[r2SCAN] cubic SrTiO3 (Pm-3m) with Ta on 12.5% of the Ti sites (2.1×10²¹ cm⁻³), periodic array of neutral dopants, at the undoped r2SCAN lattice, no spin-orbit coupling (remark: not checked against measurements; forms that distort the whole host were lower): VBM shift upon doping, with host-core alignment = -0.178 eV, retained spectral weight at the valence band maximum (VBM) = 99 %, projection of the VBM state onto Ta = 0.0 %, ΔE_C on doping (host-core aligned) = 0.072 eV, spectral weight retained by the conduction band edge = 98 %, Ta contribution to the conduction band minimum = 9.3 %